CuLaBaTe₃ (space group #62), (101) surface | r2SCAN+rVV10 | valence band maximum below the vacuum level 4.8 eV
manganese orthotellurate (space group #148), (213̄1) surface | r²SCAN | valence band maximum below the vacuum level 4.8 eV
Zn₂MgS₃ (space group #43), (100) surface | r2SCAN+rVV10 | valence band maximum below the vacuum level 6.4 eV
HgAg₂GeSe₄ (space group #121), (001) surface | r²SCAN | valence band maximum below the vacuum level 5.2 eV
MgKAsO₄ (space group #148), (0001) surface | r²SCAN | valence band maximum below the vacuum level 5.4 eV
YCuSe2 (space group P21/c), (102) surface | r²SCAN | valence band maximum below the vacuum level 4.9 eV
MgBF₅ (space group #15), (110) surface | r²SCAN | valence band maximum below the vacuum level 10.8 eV
ordered ZnTe₀.₅Se₀.₅ (space group #122), (110) surface | r2SCAN+rVV10 | valence band maximum below the vacuum level 5.7 eV
barium tetrafluorostannate (space group #129), (001) surface | r2SCAN+rVV10 | valence band maximum below the vacuum level 6.0 eV
YRbO₂ (space group #166), (101̄4) surface | r²SCAN | valence band maximum below the vacuum level 3.8 eV
α'-strontium orthosilicate (space group #62), (001) surface | r2SCAN+rVV10 | valence band maximum below the vacuum level 4.5 eV
stannite-type SnHgCu₂Se₄, (001) surface | r²SCAN | valence band maximum below the vacuum level 5.0 eV
Bi5Fe2O12 (space group C2/m), (1-11) surface | r²SCAN | valence band maximum below the vacuum level 5.3 eV
BiSn₈Be₈As₁₂P₃ (space group #5), (101̄) surface | r²SCAN | valence band maximum below the vacuum level 4.9 eV
SnSb₂Te₄ (space group #166), (0001) surface | r2SCAN+rVV10 | valence band maximum below the vacuum level 5.1 eV
tungsten hexaazide (space group #147), (101̄0) surface | r2SCAN+rVV10 | valence band maximum below the vacuum level 7.2 eV